Computed values

MoOCl₂* → MoOCl* + Cl* on the Mo/Si-terminated (110) surface of tetragonal MoSi₂ by r²SCAN+rVV10//rev-vdW-DF2 (remark: the same calculation in rev-vdW-DF2 missed its lab check; the saddle has no imaginary mode on a rigid slab) => activation barrier from the adsorbed reactant 0.21 eV
gas-phase electron-impact dissociative ionization MoF₅(NCO) + e⁻ → NCO⁺ + MoF₅ + 2e⁻ by PBE0-D3(BJ)//ωB97X-D3(BJ) (remark: not checked against measurements) => thermochemical threshold energy at 0 K 14.18 eV
fluorine-functionalized amorphous HfO₂ at a coverage of 6.7 F/nm², reaction F* + SiMe3(NMe2) → NMe2* + SiMe3F (SiMe3(NMe2) = (dimethylamino)trimethylsilane), simulation cell cross-section 1.19 nm² by r²SCAN+rVV10 (remark: one patch of a glass that a learned potential made; the slab has a lower form) => length of the new N-Hf bond in the product 2.01 Å
gaseous VCl3(OEt)⁻, anion of: trichloro(ethoxo)vanadium by ωB97M-V//ωB97X-D3(BJ) => ground-state spin multiplicity 3
mitrofanovite Pt₃Te₄ (R3̄m), geometry optimized at the r²SCAN level by PBEsol + Boltzmann transport with a constant mean free path (remark: the same calculation in r2SCAN missed its lab check; without dispersion, so weakly bound layers or chains may lie too far apart; so anisotropic that a polycrystal's value can lie far from the mean) => ordinary weak-field Hall coefficient at 295 K (negative if electron-like) (field along a) 2.77 ×10⁻¹⁰ m³/C, ordinary weak-field Hall coefficient at 295 K (negative if electron-like) (field along c) 4.57 ×10⁻¹⁰ m³/C, ordinary weak-field Hall coefficient at 295 K (negative if electron-like) (averaged over directions) 3.37 ×10⁻¹⁰ m³/C
adsorbed IrH(PF₃)₄ on Al/Ir-terminated IrAl(110) by RPBE//rev-vdW-DF2 (remark: the same calculation in rev-vdW-DF2 missed its lab check) => adsorption energy (negative if bound) 0.30 eV, formation energy (against Ir(s), HF(g), PH3(g) and H2(g)) -5.48 eV
low-density non-crystalline InGaZnO₄ (mass density 5.53 g/cm³), O atom (bonded to 2 In, 1 Ga and 1 Zn; 3.83 Å from the defect) at interstitial H (charge -1; as H on metal; nearest metals Zn at 1.6 Å, Zn at 1.7 Å, Zn at 2.9 Å, Zn at 3.1 Å and In at 3.3 Å) by HSE06 on r²SCAN geometries (remark: such values missed their lab check; a learned potential made the glass; usually not the lowest form at this charge) => quadrupole coupling C_Q of ¹⁷O 3.61 MHz
CH₃CH₂O adsorbed on (0001)-oriented ruthenium after prior adsorption of 1.9 C₅H₅ groups per nm², cell cross-section 1.59 nm^2 by rev-vdW-DF2 => shortest bond from adsorbate O to surface Ru 2.17 Å, longest C-H bond length within the adsorbate 1.11 Å, C-C bond length within the adsorbate 1.52 Å, C-O bond length within the adsorbate 1.43 Å
CHOH* → CH* + OH* step on the Si-terminated PtSi(011) surface, indexed with b < a < c by rev-vdW-DF2 (remark: this method missed its lab check) => activation barrier from the adsorbed reactant 0.74 eV
amorphous Ta₂O₅ with a surface OH concentration of 4.7 per nm², reaction O-Hf(NEtMe)3* + H2O → O-Hf(NEtMe)2(OH)* + HNEtMe (co-reactant's ligand exchange; following O-H* + Hf(NEtMe)4 → O-Hf(NEtMe)3* + HNEtMe; the grafted Hf is bonded to one O and one OH of the surface), periodic surface cell, 1.27 nm² by transition-state theory on r²SCAN+rVV10 (remark: this method missed its lab check on barriers; a barrierless path may exist; a higher saddle may lie on the way; one patch of a glass that a learned potential made) => log10 of the rate constant of crossing the barrier in s⁻¹ (from the adsorbed state, 400 °C) 7.6
copper (Fm3̄m), substitutional titanium (Ti_Cu) by optB86b-vdW on r²SCAN geometries (remark: not checked against measurements) => solution energy (against bulk Ti) 0.13 eV
an isolated pair of neutral Sc and Cu atoms, lowest electronic state found, the interaction energy over the bare nuclei's repulsion by scalar-relativistic r²SCAN (remark: not checked against measurements) => screening function (1.8 Å apart) 4.46e-05, screening function (2 Å apart) -0.000260, screening function (2.2 Å apart) -0.000459
a-InGaZnO (In:Ga:Zn = 1:1:4), O atom (bonded to 4 Zn; to 1 In and 3 Zn without the defect; 3.54 Å from the defect) at an O vacancy (charge 0; the missing O was bonded to 4 Zn; nearest metals Zn at 1.5 Å, Zn at 1.8 Å, Zn at 1.9 Å, Zn at 3.2 Å and Zn at 3.3 Å) by HSE06 on r²SCAN geometries (remark: such values missed their lab check; a learned potential made the glass) => quadrupole coupling C_Q of ¹⁷O -1.49 MHz
gaseous HfHCl2⁻, anion of: dichlorohydridohafnium by ωB97M-V//ωB97X-D3(BJ) => ground-state spin multiplicity 1
diamond cubic silicon, migration of the helium interstitial, path: the lowest for long-range travel, charge 0 by hybrid DFT (HSE06) (remark: the same calculation in r2SCAN missed its lab check) => migration volume (positive if pressure raises the barrier) 1.9 Å³, slope of the migration barrier with tensile biaxial strain in the (001) plane -15 meV/%, slope of the migration barrier with tensile strain under uniaxial stress along [110] (minimum over orientations) -28 meV/%, slope of the migration barrier with tensile strain under uniaxial stress along [110] (maximum over orientations) 15 meV/%
clean W(110) surface, TiCl4 adsorbed, simulation cell cross-section 1.13 nm² by r²SCAN+rVV10 => shortest distance from the molecule's Ti to the surface's W 2.70 Å, shortest distance from the molecule's Cl to the surface's W 2.50 Å, elongation of the molecule's most stretched Ti-Cl bond on adsorption 11 %, net Bader charge of the adsorbed molecule -1.04 e
N adatom on Ir(111) precovered with 5.8 CH per nm², cell cross-section 1.03 nm^2 by optB88-vdW//rev-vdW-DF2 (remark: the same calculation in rev-vdW-DF2 missed its lab check on clean surfaces) => formation energy (against NH3(g) and H2(g)) 0.98 eV, change in adsorption energy from the clean surface (positive if weaker) 0.47 eV
B₄Ir₃Zr (P6₃/m), geometry optimized at the r²SCAN level by r²SCAN with spin–orbit coupling + Boltzmann transport with a constant mean free path (remark: the same calculation in r2SCAN missed its lab check; so anisotropic that a polycrystal's value can lie far from the mean) => ordinary weak-field Hall coefficient at 295 K (negative if electron-like) (field along a) -6.78 ×10⁻¹⁰ m³/C, ordinary weak-field Hall coefficient at 295 K (negative if electron-like) (field along c) 2.14 ×10⁻¹⁰ m³/C, ordinary weak-field Hall coefficient at 295 K (negative if electron-like) (averaged over directions) -3.81 ×10⁻¹⁰ m³/C
gaseous TaF5(NHMe2), name: (dimethylamine)pentafluorotantalum by PBE0-D3(BJ)//ωB97X-D3(BJ) (remark: not checked against measurements) => vertical ionization energy 11.58 eV, adiabatic ionization energy (the cation is in loosely held pieces) 8.99 eV, adiabatic electron affinity 0.32 eV, anion vertical detachment energy 1.09 eV
gas-phase reaction SiHF3 → SiF3 + H by ωB97M(2)//PBE0-D3(BJ) (remark: not checked against measurements) => reaction enthalpy at 298 K 419.0 kJ/mol
gas-phase bond fission of AsFCl₂ yielding AsFCl + Cl by PBE0-D3(BJ)//ωB97X-D3(BJ) (remark: not checked against measurements) => bond dissociation energy at 0 K 3.31 eV
OH-terminated amorphous Al₂O₃ (7.2 OH nm⁻²), MoF6 adsorbed on a full inhibitor layer of (dimethylamino)trimethylsilane (bound by SiMe3(NMe2) + H* → SiC3H9* + C2H7N; 2.7 per nm²), less one molecule per cell,, simulation cell cross-section 1.11 nm² by transition-state theory on r²SCAN+rVV10 (remark: not checked against measurements; one patch of a glass that a learned potential made; the slab has a lower form; with estimated vibrations) => Arrhenius activation energy of molecular desorption (400 °C) 1.00 eV, log10 of the prefactor of molecular desorption in s⁻¹ (400 °C) 17.8, log10 of the rate constant of molecular desorption in s⁻¹ (250 °C) 8.2, log10 of the rate constant of molecular desorption in s⁻¹ (400 °C) 10.3, log10 of the rate constant of molecular desorption in s⁻¹ (550 °C) 11.7
scission of SiH₃N(CH₃)₂* into SiH₂N(CH₃)₂* and H* on the (100) face of the δ phase of Ni₂Si terminated by Ni (axes b < a < c) by rev-vdW-DF2 (remark: this method missed its lab check; it probably has a faster way to split) => activation barrier from the adsorbed reactant 0.16 eV, energy of the transition state relative to the gas-phase reactant -2.10 eV
gas-phase reaction HfCp2Cl2 + cyclo[OSiH2OSiH2] → Hf(OSiH2OSiH2Cl)Cp2Cl, second reactant: a molecular model of a siloxane ring of two Si; surface modeled: silica by ωB97X-D3(BJ) => activation entropy at 298 K and 1 bar (from separated reactants, singlet path) -185.5 J/(mol K), zero-point contribution to the activation enthalpy (from separated reactants, singlet path) 4.7 kJ/mol
gaseous Rh(hfac)(CO)2, name: dicarbonyl(hexafluoroacetylacetonato)rhodium by ωB97M-V without VV10//ωB97X-D3(BJ) (remark: not checked against measurements) => mean static electronic polarizability 20.4 Å³
a 2-atom Au cluster on Al(111), unreacted with the surface by RPBE (remark: the same calculation in r2SCAN+rVV10 missed its lab check) => energy of the heaped or upright form less the flat-lying form 1.19 eV
gaseous AlCpH, name: (cyclopentadienyl)hydridoaluminium by binary-encounter-Bethe (BEB) theory on Hartree-Fock orbitals with an ωB97M-V threshold (remark: not checked against measurements) => total electron-impact ionization cross section at 50 eV 14.2 Å², total electron-impact ionization cross section at 70 eV 14.6 Å², total electron-impact ionization cross section at 100 eV 13.8 Å², total electron-impact ionization cross section at 200 eV 10.6 Å², total electron-impact ionization cross section at 500 eV 6.05 Å², total electron-impact ionization cross section at 1000 eV 3.64 Å²
aqueous [TaO(H₃SiO₄)(OH)₃(H₂O)]⁻ ion, octahedral, singlet, ligand bound by 1 O, protonated at O ×3; ligand, in any protonation state: silicate by ωB97M-V/SMD//B3LYP-D4 with 12 explicit outer waters => total intrinsic atomic orbital charge on the outer waters -0.17 e
monoclinic (P21/c) Hf0.5Zr0.5O2 with La on 6.25% of the cation sites and compensating vacancies on 1.56% of the O sites, stress-free, one quasi-random Hf15Zr15La2O63 cell by DFT (r2SCAN) (remark: not checked against measurements) => mean optical permittivity 4.68
β-silicon carbide, oxygen–phosphorus complex (O_C–P_Si), charge-state-specific ground-state geometry by hybrid DFT (HSE06) (remark: the pair may not be bound; not checked against measurements) => lowest principal value of the elastic dipole (positive if it expands the crystal) (charge +2, Fermi level at the valence band top) -7.8 eV, middle principal value of the elastic dipole (positive if it expands the crystal) (charge +2, Fermi level at the valence band top) -7.8 eV, highest principal value of the elastic dipole (positive if it expands the crystal) (charge +2, Fermi level at the valence band top) 13.2 eV
a-Si₃N₄ with 4.3 NH₂/nm² and 4.3 NH/nm², RuO4 adsorbed on a full inhibitor layer of pivalic acid (bound by tBuCOOH + NH2* → C5H9O2* + NH3; 3.4 per nm²), simulation cell cross-section 1.16 nm² by HSE06-D3(BJ)//r²SCAN+rVV10 (remark: not checked against measurements; its electronic state is in doubt; one patch of a glass that a learned potential made; the slab has a lower form) => molecular adsorption energy (negative if bound) -0.30 eV
gaseous InH3(SMe2), name: (dimethyl sulfide)trihydridoindium by B2GP-PLYP-D3(BJ)//ωB97X-D3(BJ) (remark: not checked against measurements; DFT may falsely share the charge between the ion's pieces) => adiabatic ionization energy (the cation is in loosely held pieces) 8.20 eV